DFT results

With ωB97M-V//ωB97X-D3(BJ), we obtain for the gas-phase dissociative electron attachment e⁻ + FeCpEt(CO)2 → FeCpEt(CO)⁻ (rearranged) + CO (remark: not checked against measurements; the double hybrid and the other functionals disagree) an E_th (thermochemical, 0 K) of 0.17 eV.

Calculations on the gas-phase dissociative ionization e⁻ + MnCp(CO)2(PF3) → Mn(CO)2(PF3) + Cp⁺ + 2 e⁻ with B2GP-PLYP-D3(BJ)//ωB97X-D3(BJ) (remark: not checked against measurements; the double hybrid and the other functionals disagree; spin-contaminated) yield an E_th (thermochemical, 0 K) of 14.59 eV.